{"formula": "InGaZnO4 (amorphous, quench rate = 3 K/ps)", "case": "In atom (bonded to 6 O; 3.13 Å from the defect) at interstitial H (charge -1; as a hydroxyl; nearest metals Ga at 2.3 Å, Zn at 2.5 Å, Zn at 2.6 Å, In at 3.0 Å and Zn at 3.1 Å)", "xc": "DFT (r2SCAN)", "remark": "such values missed their lab check, which had only other elements; a learned potential made the glass; it may ionize in a larger cell; metals trap two of the electrons, and in HSE06 such forms are almost never as stable as charge +1", "C_Q(¹¹⁵In) [MHz]": 165, "asymmetry parameter of the nuclear quadrupole interaction": 0.30}
{"formula": "bare Ru(0001) surface", "case": "reaction [C6H17N2Si]* + Hf(NEtMe)4 → NEtMe* + [C6H17N2Si]Hf(NEtMe)3* (Hf(NEtMe)4 = tetrakis(ethylmethylamido)hafnium) at a full inhibitor layer of bis(dimethylamino)dimethylsilane (bound by SiMe2(NMe2)2 → SiC6H17N2* + ½ H2; 1.9 per nm²), less one molecule per cell,, surface cell area 1.57 nm², p = 10 Pa", "xc": "transition-state theory on r2SCAN+rVV10", "remark": "not checked against measurements; from a constrained structure, not a true saddle; with estimated vibrations", "log10 of the prefactor of the reaction from the adsorbed state in s⁻¹ at 250 °C": 9.7, "log10 of the first-order rate constant for reaction of the adsorbed species, in s⁻¹, at 250 °C": -15.4}
{"formula": "clean AlAs(110)", "case": "reaction In (adatom) + Al (top layer) → In (top layer) + Al (adatom) (an adatom's exchange into the top layer), 1.36 nm² cell", "xc": "HSE06-D3(BJ)//r2SCAN+rVV10", "remark": "not checked against measurements", "ΔE_rxn [eV]": 1.10, "reaction energy for forming the product at the most favourable site found [eV]": 0.95}
{"formula": "interstitial H near SiO2 on polar GaN faces", "case": "0.1 Å into the amorphous SiO2 from interface 2, the N face, (000-1), of GaN against SiO2, bonded to 1 N at charge +1, bonded to 1 Si at charge -1, Fermi level at the VBM of GaN, against H2 molecules", "xc": "hybrid DFT (HSE06)", "remark": "one site in one model; not checked against measurements", "defect formation energy in charge state +1 [eV]": -2.69, "defect formation energy in charge state -1 [eV]": 4.10}
{"formula": "dangling bond of C3≡Si• type near the Al2O3/4H-SiC(0001) interface", "case": "0.8 Å into the 4H-SiC from interface 1, the Si face, (0001), of 4H-SiC against Al2O3, total charge +1, reaction: Si-H + H in a bond of the channel → bare Si + H2", "xc": "DFT (r2SCAN)", "remark": "one path at one site in one model; an end point may not be fully relaxed; more than one step, with one saddle converged; the path dips below its end; only H's modes are counted; the same calculation in HSE06 missed its lab check", "ΔE_ZPE‡ (forward, H) [eV]": -0.102, "zero-point energy correction to the forward activation energy, with deuterium [eV]": -0.072, "change in reverse barrier height due to zero-point energy, H case [eV]": 0.003, "zero-point vibrational energy correction to the reverse activation barrier, deuterium isotope [eV]": 0.002, "ZPE correction to ΔE_rxn with ordinary hydrogen (protium) [eV]": -0.105, "ZPE correction to the reaction energy (D) [eV]": -0.074}
{"formula": "SiO2(101) (α-cristobalite, single SiOH: 4.9 nm⁻²)", "case": "O atom (in C6H19BHfN3O2; bonded to H and B; accepting an H bond from O) of the adsorbed product of the step B-O-H* + Hf(NMe2)4 → B-O-Hf(NMe2)3* + HNMe2 (earlier: BCl3 binds at O-H and loses Cl as HCl, then H2O replaces the grafted group's Cl with OH, releasing HCl (twice)), coverage 0.61 × 10¹⁴ cm⁻²", "xc": "r2SCAN ΔSCF on r2SCAN+rVV10 geometries", "remark": "its lab check passed, but had no case like this; the product may have lower forms", "O 1s core-level binding energy (CLBE, from the surface's pre-adsorption vacuum level, aligned to one measured peak) [eV]": 538.84, "XPS chemical shift of O 1s from the substrate component [eV]": 0.87, "initial-state contribution to the O 1s core-level shift relative to the substrate peak [eV]": 0.36, "core-hole screening contribution to the O 1s BE shift relative to the substrate signal [eV]": 0.51}
{"formula": "bare TiN(100)", "case": "reaction HfCl4 → HfCl3* + Cl* at a full inhibitor layer of ethanol (bound by EtOH → C2H5O* + ½ H2; 6.7 per nm²), less one molecule per cell,, 1.78 nm² cell, gas at 10 Pa", "xc": "transition-state theory on r2SCAN+rVV10", "remark": "not checked against measurements; from a constrained structure, not a true saddle; the rate leaves out the wait in a deeper state, so may be far too fast; the top may be a constrained point on the way into the layer; with estimated vibrations", "log10 of the prefactor of the reaction from the adsorbed state in s⁻¹ at 250 °C": 12.1, "log10 of the first-order rate constant for reaction of the adsorbed species, in s⁻¹, at 250 °C": 10.2}
{"formula": "the gas-phase reaction SiF3(OEt) → SiHF3 + MeCHO", "xc": "transition-state theory on r2SCAN-D4//PBE0-D3(BJ)", "remark": "not checked against measurements", "log10 k∞ (s⁻¹) at 200 °C": -19.1, "log10 k∞ (s⁻¹) at 300 °C": -13.4, "log10 k∞ (s⁻¹) at 400 °C": -9.4}
{"formula": "Zr5ZnSb3", "sg": "P63/mcm, hexagonal", "case": "after r2SCAN structural relaxation", "xc": "r2SCAN+SOC", "Sharvin conductance per unit area through the (0001) plane [×10¹⁵ S/m²]": 0.257, "Sharvin conductance per unit area through the (10-10) plane [×10¹⁵ S/m²]": 0.233, "Sharvin conductance per unit area through the (11-20) plane [×10¹⁵ S/m²]": 0.235, "Sharvin conductance per unit area through the (10-11) plane [×10¹⁵ S/m²]": 0.267}
{"formula": "surface decomposition of CH3CH2CH2CH2* to CH3CH2CH2CH* + H* on the Si termination of Mo3Si(110)", "xc": "rev-vdW-DF2", "remark": "this method missed its lab check", "activation barrier relative to the adsorbed reactant [eV]": 0.99}
{"formula": "H_i defect in amorphous In-Ga-Zn oxide, cation ratio In:Ga:Zn = 2:1:1", "case": "mean over sites, EF = E_CBM, vs. ½H2", "xc": "DD-PBE0", "remark": "a learned potential made the glass; not checked against measurements; some of its traps are shallow in r2SCAN, and may ionise in a larger cell", "formation energy in charge state -1 [eV]": 0.41}
{"formula": "a-Si2N2O", "case": "reaction Si-N + NH3 → Si-NH2 + H-N of one molecule with one Si-N bond, one site chosen for a low-lying product: 1.87 Å bond, attacked Si with 1 O and 3 N neighbors, leaving N with 3 Si neighbors, angles to the bond 89° and 153°", "xc": "PBE0-D3(BJ) on r2SCAN+rVV10 geometries", "remark": "a learned potential made the glass; the highest of 2 saddles", "computed Γ-point band gap of the cell at the transition state [eV]": 5.11}
{"formula": "AlN(0001) with 3/4 ML NH2 and 1/4 ML NH3 on the top-layer Al atoms", "case": "tetraisopropoxohafnium adsorbed, 1.00 nm² supercell", "xc": "transition-state theory on r2SCAN+rVV10", "remark": "not checked against measurements; crowded by its periodic images; the polar slab has an unscreened field", "Arrhenius desorption activation energy of the intact molecule at 250 °C [eV]": 1.31, "log10 A (s⁻¹), molecular desorption, 250 °C": 20.8, "log10 of the first-order rate constant for molecular desorption in s⁻¹ at 150 °C": 5.2, "log10 of the first-order rate constant for molecular desorption in s⁻¹ at 250 °C": 8.2, "log10 of the first-order rate constant for molecular desorption in s⁻¹ at 350 °C": 10.2, "log10 of the first-order rate constant for molecular desorption in s⁻¹ at 450 °C": 11.6}
{"formula": "HfCl4 adsorbed on θ-TaN(0001), with a full layer of NH in the places of the next N", "case": "coverage 1.12 per nm², intact", "xc": "rev-vdW-DF2", "remark": "an idealized termination", "shortest Hf-N bond length between adsorbate and surface [Å]": 2.29}
{"formula": "surface dissociation step HfHNCl* + * → HfHN* + Cl* on Hf/N-terminated HfN(100)", "xc": "optB88-vdW//rev-vdW-DF2", "remark": "the same calculation in rev-vdW-DF2 missed its lab check; the program warned about an electronic state", "activation barrier relative to the adsorbed reactant [eV]": 0.80}
{"formula": "rutile stannic oxide", "case": "Mg-on-Sn substitution (Mg_Sn), charge 0, spin 1, about C2v symmetry, nucleus: Sn with 6 O at 2.01 to 2.15 Å, 2.15 Å from the atom with the most spin, mean of 2 alike", "xc": "hybrid DFT (HSE06)", "remark": "the isotropic part lacks core polarization", "principal ¹¹⁹Sn hyperfine coupling constant of smallest magnitude [MHz]": 68.3, "intermediate-magnitude principal value of the ¹¹⁹Sn hyperfine tensor [MHz]": 70.1, "principal ¹¹⁹Sn hyperfine coupling constant of largest magnitude [MHz]": 77.6}